DFT results

Q: What does GGA-PBEsol give for a supported Al_3 cluster on 1L PtSe2 (1T polytype) (lowest-energy geometry found, no chemical reaction with the support) (remark: the same calculation in r2SCAN+rVV10 missed its lab check; rests on an intact structure that is metastable against reacting with the surface; the flat form isn't level)?
A: The Eb/n relative to isolated adatoms (positive = attractive) is 0.25 eV, the E_detach (one atom to an isolated adatom) is 0.57 eV, the energy per atom relative to the bulk metal is 1.31 eV and the cohesive energy per atom of the adsorbed cluster, including its bonding to the surface, vs. free atoms (positive = bound) is 2.50 eV.

Q: What does GGA-PBEsol give for a cluster of 3 W atoms on the bare (0001) surface of α-Al2O3 (lowest-energy geometry found, no chemical reaction with the support) (remark: the same calculation in r2SCAN+rVV10 missed its lab check; the flat form isn't level)?
A: The Eb/n relative to isolated adatoms (positive = attractive) is 2.87 eV, the E_detach (one atom to an isolated adatom) is 4.91 eV, the energy per atom relative to the bulk metal is 3.73 eV and the cohesive energy per atom of the adsorbed cluster, including its bonding to the surface, vs. free atoms (positive = bound) is 5.41 eV.

Q: What does GGA-PBEsol give for Cu ad-cluster of 4 atoms on Cu(111) (lowest-energy geometry found, no chemical reaction with the support) (remark: the same calculation in r2SCAN+rVV10 missed its lab check)?
A: The Eb/n relative to isolated adatoms (positive = attractive) is 0.33 eV, the E_detach (one atom to an isolated adatom) is 0.58 eV, the energy per atom relative to the bulk metal is 0.63 eV, the cohesive energy per atom of the adsorbed cluster, including its bonding to the surface, vs. free atoms (positive = bound) is 3.44 eV and the dissociation energy into adsorbed 2-atom and 2-atom clusters is 0.82 eV.

Q: What does GGA-PBEsol give for a 4-atom Rh cluster on W(110) (lowest form found, unreacted with the surface) (remark: the same calculation in r2SCAN+rVV10 missed its lab check)?
A: The Eb/n relative to isolated adatoms (positive = attractive) is 0.17 eV, the E_detach (one atom to an isolated adatom) is 0.32 eV, the energy per atom relative to the bulk metal is -0.58 eV, the cohesive energy per atom of the adsorbed cluster, including its bonding to the surface, vs. free atoms (positive = bound) is 7.25 eV and the dissociation energy into adsorbed 2-atom and 2-atom clusters is 0.51 eV.